{"formula": "GeAsSe", "sg": "Pnna", "case": "interstitial Ni", "xc": "DD-RSH-CAM", "remark": "a lower state may be missing; less sure for a partly filled d or f shell; this method missed its lab check", "(+/2+) charge transition level above the VBM [eV]": 1.27, "(+/2+) charge transition level below the CBM [eV]": 1.21}
{"formula": "cubic calcium fluoride", "case": "aluminum-on-calcium substitution", "xc": "DD-RSH-CAM", "remark": "the host's gap may be too wide; this method missed its lab check", "(-/+) charge transition level above the VBM [eV]": 10.99, "(-/+) charge transition level below the CBM [eV]": 2.35}